Simulation summary

When an isolated neutral P–Ga atom pair (lowest electronic state found, relative to the separate atoms) is calculated with scalar-relativistic r²SCAN (remark: not checked against measurements), the interaction energy (0.5 Å apart) is 912.6 eV, the interaction energy (0.6 Å apart) is 517.1 eV, the interaction energy (0.7 Å apart) is 289.9 eV, the interaction energy (0.8 Å apart) is 169.0 eV, the interaction energy (0.9 Å apart) is 103.4 eV and the interaction energy (1 Å apart) is 65.72 eV.

When an isolated neutral H–Sc atom pair (lowest electronic state found, relative to the separate atoms) is calculated with scalar-relativistic PBE0 (remark: not checked against measurements), the interaction energy (0.25 Å apart) is 362.7 eV, the interaction energy (0.3 Å apart) is 252.4 eV, the interaction energy (0.35 Å apart) is 179.2 eV, the interaction energy (0.4 Å apart) is 129.0 eV, the interaction energy (0.45 Å apart) is 94.17 eV and the interaction energy (0.5 Å apart) is 69.64 eV.